DFT results

Calculations on Ca$_3$SSe$_2$ (P3m1, trigonal) with PET-MAD-S 1.6+D3(BJ) (machine-learned potential) yield a ΔE$_f$ of -2.35 eV per atom.
Calculations on AlB$_2$N$_2$P (Amm2, orthorhombic) with r2SCAN+rVV10 yield a ΔE$_f$ of -0.54 eV per atom.
Calculations on MnZn$_3$P$_2$O$_9$ (C2/m, monoclinic) with PBE+U yield a ΔE$_f$ of -2.33 eV per atom.
Calculations on Zr$_2$HfSiO$_8$ (I$\bar{4}$m2, tetragonal) with PBE yield a ΔE$_f$ of -3.16 eV per atom.
Calculations on HfTaN (Pm) (Pm order with 50% unlike pairs) with r²SCAN yield a ΔE$_f$ of -1.24 eV per atom.
Calculations on Mg$_3$ZnGe$_2$O$_8$ (R$\bar{3}$m, rhombohedral) with PBEsol+D3(BJ) yield a ΔE$_f$ of -2.28 eV per atom.
Calculations on SnCdSSe (R3m) with MACE-MPA-0 (machine-learned potential) yield a ΔE$_f$ of -0.45 eV per atom.
Calculations on Hg$_2$Zn$_3$S$_4$Se (R3m, rhombohedral) with PBE (remark: doubtful: it includes the strain energy of another functional's geometry) yield a ΔE$_f$ of -0.55 eV per atom.
With PET-MAD-S 1.6 (machine-learned potential), we obtain for AgIn$_2$ (I4/mmm, tetragonal) a ΔE$_f$ of 0.00 eV per atom.
With LDA, we obtain for Ti$_2$GeO$_6$ (C2, monoclinic) (remark: doubtful: it includes the strain energy of another functional's geometry) a ΔE$_f$ of -2.73 eV per atom.
Calculations on AlTaO4 (P-4m2) with r²SCAN yield a ΔE$_f$ of -2.98 eV per atom.
Calculations on Lu2PtCoC2 (Pmmm) with r²SCAN (remark: doubtful: it includes the strain energy of another functional's geometry) yield a ΔE$_f$ of -0.58 eV per atom.
Calculations on MgCuZn$_2$O$_4$ (P3m1, trigonal) with PBEsol yield a ΔE$_f$ of -1.51 eV per atom.
With MACE-MPA-0 (machine-learned potential), we obtain for Ta$_2$Si$_3$C$_5$ (P3m1, trigonal) a ΔE$_f$ of -0.10 eV per atom.
Calculations on an isolated sheet of Cd$_2$BiI with PBE yield a ΔE$_f$ of -0.18 eV per atom.
With r²SCAN, we obtain for Zr$_2$TiO$_6$ (P$\bar{3}$m1, trigonal) a ΔE$_f$ of -3.46 eV per atom.
With MACE-MPA-0 (machine-learned potential), we obtain for Mg$_3$Y$_2$As$_4$ (P$\bar{4}$3m, cubic) a ΔE$_f$ of -0.70 eV per atom.
With PET-OMAD-S (machine-learned potential), we obtain for LiAuB$_2$C$_2$ (Imm2, orthorhombic) a ΔE$_f$ of 0.09 eV per atom.
With MACE-MPA-0 (machine-learned potential), we obtain for LiLaAu$_4$Ge$_4$ (P4mm, tetragonal) a ΔE$_f$ of -0.36 eV per atom.
Calculations on PbHgS2 (R3m) with PBE (remark: doubtful: it includes the strain energy of another functional's geometry) yield a ΔE$_f$ of -0.39 eV per atom.
With PBE, we obtain for MgIr$_2$Sn (Fm$\bar{3}$m, cubic) a ΔE$_f$ of -0.32 eV per atom.
With PET-OMat-S (machine-learned potential), we obtain for Ga$_5$Al$_5$C$_6$N$_2$ (P3m1, trigonal) a ΔE$_f$ of -0.05 eV per atom.
With r²SCAN, we obtain for WSeO$_6$ (P4/mmm, tetragonal) (remark: doubtful: it includes the strain energy of another functional's geometry) a ΔE$_f$ of -1.07 eV per atom.
Calculations on Al$_4$C$_2$Sn (R3m, rhombohedral) with PET-OMat-S (machine-learned potential) yield a ΔE$_f$ of 0.08 eV per atom.
With MACE-MPA-0 (machine-learned potential), we obtain for Sn3SSe2 (P-3m1) a ΔE$_f$ of -0.42 eV per atom.
With LDA, we obtain for VPt$_2$Si$_3$ (Pmc2$_1$, orthorhombic) a ΔE$_f$ of -0.69 eV per atom.
Calculations on Ge$_2$CTe$_6$ (C222, orthorhombic) with PBEsol yield a ΔE$_f$ of 0.57 eV per atom.
With PET-OMat-S (machine-learned potential), we obtain for LaMnCoGe$_2$ (I$\bar{4}$m2, tetragonal) (remark: not the ground state) a ΔE$_f$ of -0.53 eV per atom.
With rSCAN, we obtain for PbSi$_4$C$_3$Ge$_2$ (P3m1, trigonal) (remark: doubtful: it includes the strain energy of another functional's geometry) a ΔE$_f$ of 0.15 eV per atom.
Calculations on GeHfO$_4$ (P$\bar{4}$2$_1$m, tetragonal) with r²SCAN yield a ΔE$_f$ of -2.79 eV per atom.
With PBEsol, we obtain for Mg$_4$SiGe$_3$ (Amm2, orthorhombic) (remark: doubtful: it includes the strain energy of another functional's geometry) a ΔE$_f$ of -0.02 eV per atom.
With MS2, we obtain for SnGeS$_2$ (Pmc2$_1$, orthorhombic) (remark: doubtful: it includes the strain energy of another functional's geometry) a ΔE$_f$ of -0.37 eV per atom.